Calculated properties

SrCa2O3 (space group P-3m1), temperature: 500 by r²SCAN → lattice thermal conductivity along the most conductive direction at 500 K (BTE, r2SCAN) 5.44 W/mK, average lattice thermal conductivity κL at 500 K without isotope scattering (Boltzmann transport equation, r2SCAN) 5.24 W/mK, Γ_4ph/Γ_total of heat-carrying phonons at 500 K (r2SCAN, BTE) 10.5 %, MFP below which phonons contribute 50% of κ_lat at 500 K (r²SCAN, BTE) 15.9 nm, κph,a (500 K, r2SCAN BTE) 5.44 W/mK, r2SCAN lattice thermal conductivity κL in the b direction at 500 K from the phonon Boltzmann equation 5.44 W/mK
Ba4Sb2O (space group I4mm), temperature: 500 by r2SCAN+rVV10 → lattice thermal conductivity along the most conductive direction at 500 K (BTE, r2SCAN) 0.88 W/mK, average lattice thermal conductivity κL at 500 K without isotope scattering (Boltzmann transport equation, r2SCAN) 0.81 W/mK, Γ_4ph/Γ_total of heat-carrying phonons at 500 K (r2SCAN, BTE) 12.4 %, MFP below which phonons contribute 50% of κ_lat at 500 K (r²SCAN, BTE) 12.9 nm, κph,a (500 K, r2SCAN BTE) 0.88 W/mK, r2SCAN lattice thermal conductivity κL in the b direction at 500 K from the phonon Boltzmann equation 0.88 W/mK
MgIn2Te4 (space group I-4), temperature: 500, grain: 20 by r²SCAN → lattice thermal conductivity along the most conductive direction at 500 K (BTE, r2SCAN) 2.05 W/mK, average lattice thermal conductivity κL at 500 K without isotope scattering (Boltzmann transport equation, r2SCAN) 1.75 W/mK, Γ_4ph/Γ_total of heat-carrying phonons at 500 K (r2SCAN, BTE) 16.5 %, MFP below which phonons contribute 50% of κ_lat at 500 K (r²SCAN, BTE) 43.3 nm, κph,a (500 K, r2SCAN BTE) 1.58 W/mK, r2SCAN lattice thermal conductivity κL in the b direction at 500 K from the phonon Boltzmann equation 1.58 W/mK